When tetragonal Sr4Au3Sb [I4/mmm, No. 139] is calculated with HSE12s+SOC, the density of electronic states g(E) within roughly 0.2 eV on either side of the Fermi level is 0.433 states/eV per atom.
When rhombohedral Fr3K2AgSbP [R3m, No. 160] is calculated with DFT (r2SCAN), the volume per atom is 40.0 Å^3/atom.
When Hg2Cd4S3Se3 [P3m1] (+1.6% biaxial strain in the (0001) plane, other dimensions held) is calculated with Stillinger-Weber (force field), the E(ε) − E(0) is 5.802 meV/atom and the average in-plane stress (tensile positive) is 2.149 GPa.
When orthorhombic ordered Sn0.75Si0.25 [Imm2, No. 44] is calculated with DFT-PBEsol, the ρ is 5.235 g/cm^3, the average nearest-neighbor distance ⟨d_NN⟩ is 2.617 angstrom, the cell length a is 4.416 angstrom, the lattice constant b is 14.45 angstrom, the c is 7.637 angstrom and the average of the 4 shortest interatomic distances from the Sn site is 2.749 angstrom.
When triclinic C10H22 [P-1, No. 2] (under 1.5 GPa) is calculated with r2SCAN+D3(BJ), the electron effective mass is 0.77 m0.
When gamma-MnS (under 0.5 GPa) is calculated with hybrid DFT (HSE06) (remark: not the ground state), the maximum spin magnetic moment on a single atom is 4.513 μ_B. When MnS (wurtzite, P63mc) at ambient pressure is measured, the ordered moment is 5 μB (for Mn).
When orthorhombic TiMoGe [Pnma, No. 62] (under 7.5 GPa) is calculated with DFT (r2SCAN), the density of electronic states g(E) within roughly 0.4 eV on either side of the Fermi level is 0.480 states/eV per atom.
When W3Ag2Ni [P4/mmm] is calculated with PET-OMat-S (machine-learned potential), the shear modulus (VRH average) is 47.20 GPa, the Young's modulus (Voigt–Reuss–Hill average) is 131.1 GPa, the C11 is 367.4 GPa, the C12 is 101.5 GPa, the C13 is 154.0 GPa and the C33 is 239.8 GPa.